Simulation summary

1. In2GaAlAs4 (R3m), Sn substituting for Al, 1 in 4: SevenNet-l3i5 (machine-learned potential) energy of substitution 0.88 eV
2. tetragonal La2Rh4AuAs3 (P-4m2), neutral missing arsenic atom (4-fold site), 30 atoms per supercell, pure elements as reference: PBEsol formation energy E_f 2.08 eV